{"compound": "Ba2CuAmO6", "space_group": "I4/m", "method": "r²SCAN+U", "maximum spin moment within an atomic sphere [μ_B]": 3.28}
{"compound": "Pd2Cu3Au", "space_group": "Cmmm", "method": "r2SCAN", "bare intraband plasma frequency ħω_p [eV]": 6.01, "lowest of the three principal unscreened plasma energies [eV]": 5.86, "plasmonic FOM (−Re ε/Im ε) at 633 nm": 0.57, "solar absorptance at zero transmittance [%]": 34, "T_lum (film thickness 10 nm) [%]": 27, "hyperbolic bandwidth [eV]": 0.00}